Formula  Symmetry  System  Method  Unit cell dimension a [Å]  Length of lattice vector b [Å]  c lattice constant [Å]  Theoretical density [g/cc]  ⟨d_NN⟩ [Å]  Shortest O–neighbor distance in the first coordination shell [Å]  experimental value
ZrTiO4  P2/c  -2% biaxial strain in the (010) plane  r2SCAN meta-GGA  4.809  5.312  4.951  5.377  1.911  1.841  unstrained ZrTiO4 (orthorhombic, Pbcn): density 5.06 g/cm³